Formula; System; Method; Remark; Result
Si(110) slab with H atoms on the remaining surface sites; band of the scissor of PH2 bonded to Si (one mode per cell) at the reacting site after the step PH3(g) → PH2* + H* (at two bonded surface atoms (bare Si and bare Si)), 1.3 nm² cell; r²SCAN+rVV10; the product may have lower forms; "harmonic wavenumber 1073 cm-1; harmonic wavenumber with D in place of H 770 cm-1"
amorphous SiO₂ surface with 4.1 OH groups per nm²; band of the antisymmetric C-H stretch of CH3 bonded to Si (4 modes per cell) at the reacting site after the step O-H* + O-SiMe2(NMe2)* → (O)2SiMe2* + HNMe2 (earlier: SiMe2(NMe2)2 binds at O-H and loses NMe2 as HNMe2), 1.5 nm² cell; r²SCAN+rVV10; "such values missed their lab check in r2SCAN+rVV10; one small patch, and a learned potential made the glass; the product may have lower forms"; "harmonic wavenumber (intensity-weighted mean) 3112 cm-1; anharmonic wavenumber (Morse estimate) 2986 cm-1; harmonic wavenumber with D in place of H 2301 cm-1"